Calculated properties

When monoclinic Sn2Bi2Te4S (Cm) is calculated with HSE06 (remark: doubtful: it includes the strain energy of another functional's geometry), the E_mix (ref. Sn2Bi2Te5 and Sn2Bi2S5, both Cm) is 31.72 meV atom⁻¹.